| Crystal | Space group | System | Functional | Remark | CBM depth below vacuum [eV] | experiment |
|---|---|---|---|---|---|---|
| ordered Cd0.5Zn0.5S | P3m1 | (11-20) surface plane, 6.0 Å thick layer | HSE06@PBE | - | 3.66 | - |
| strontium telluride | - | (001) slab, thickness ≈ 13 Å, Ba substituted for the outermost Sr | HSE06@PBE | - | 2.15 | - |
| ilmenite CdSnO3 | R-3 | (11-20) surface, 8.2 Å film | PBEsol | - | 5.65 | - |
| zinc telluride | - | (110) surface plane, 10.9 Å thick layer | HSE06@PBE | - | 3.29 | ZnTe (cubic, F-43m): electron affinity = 3.53 eV (298 K) |
| SrZrO3 | Pnma | (001) surface, 5.8 Å film | PBEsol | - | 1.98 | - |
| In2GaAsSb2 | Imm2 | (100) surface plane, 8.9 Å thick layer | revPBE+D3 | - | 3.54 | - |
| hexagonal cadmium telluride | P6_3mc | (10-10) surface plane, 15.9 Å thick layer | PBEsol | - | 4.12 | CdTe (F-43m): electron affinity = 4.4 eV (approximate value) |
| cotunnite-type SrH2 | Pnma | (001) surface, 10.8 Å film | PBEsol | - | 1.39 | - |
| 1T-PtS2 | P-3m1 | sheet, 2 layers | LDA | - | 5.07 | - |
| 2H-aluminum phosphide | - | (10-10) surface plane, 10.0 Å thick layer | PBEsol | - | 4.00 | - |
| ordered AlAs0.5Sb0.5 | R3m | (11-20) surface plane, 12.7 Å thick layer | PBE | - | 4.20 | - |
| molybdenum trioxide-II | - | nanosheet, 1L | WC | - | 6.83 | MoO3 (Pnma): electron affinity = 6.4 eV |
| gallium antimonide | - | (110) surface plane, 17.1 Å thick layer | PBE0@PBE | - | 3.40 | electron affinity = 4.06 eV (single crystal, (110) face, photoelectric threshold minus gap) |
| orthorhombic calcium chloride | Pnnm | (001) surface plane, 8.2 Å thick layer | optB88-vdW | - | 1.85 | - |
| Al2SeS | Pmn21 | (100) surface, 5.6 Å film | r²SCAN | - | 4.33 | - |
| ordered In0.5Al0.5N | P3m1 | (11-20) surface plane, 6.6 Å thick layer | PBEsol | - | 4.43 | - |
| orthorhombic MgSiN2 | Pna21 | (100) surface, 5.3 Å film | AM05 | - | 2.10 | - |
| Al2CS | P3m1 | (11-20) surface plane, 3.4 Å thick layer | PBEsol | - | 3.52 | - |
| Sn2GeSSe5 | - | nanosheet | r²SCAN | doubtful | 5.50 | - |
| AgCuCl2 | P3m1 | (11-20) surface, 5.9 Å film | PBEsol | - | 4.12 | - |
| barium orthostannate | - | (001) slab, thickness ≈ 13 Å, Pb substituted for the outermost Ba | HSE06 | - | 2.38 | - |
| Na2MnCl4 | Pbam | (010) surface, 18.1 Å film | revPBE | - | 2.97 | - |
| SbAsO4 | - | Cl substituting for O (site 3 of 3) in a sheet, 1 in 16 | PBEsol+D3 | doubtful | 4.77 | - |
| Sn2SSe | Pmc21 | sheet, 1 layer | rev-vdW-DF2 | - | 3.43 | - |
| HfSSe | P3m1 | nanosheet, 1L | vdW-DF-cx | doubtful | 4.94 | - |
| ordered Mg0.5Cd0.5Te | P3m1 | (11-20) surface plane, 4.6 Å thick layer | PBEsol | - | 3.20 | - |
| carbon | Fd-3m | (111) surface plane, 16.5 Å layer with hydrogen surface passivation | LAK | - | 0.50 | - |
| Fe2PAsSe6 | Cm | nanosheet, 1L | optB88-vdW | doubtful | 5.17 | - |
| ZnSnSb2 | I-42d | (110) surface, 8.9 Å film | PBEsol | - | 4.49 | - |
| CaZnO2 | R-3m | (11-20) surface, 8.0 Å film | BLYP+D3 | - | 1.80 | - |
| InGaAsSb | R3m | (11-20) surface plane, 4.4 Å thick layer | LDA | - | 3.85 | - |
| Sr2GaSbO6 | I4/m | (100) surface plane, 5.5 Å thick layer | r²SCAN | - | 2.93 | - |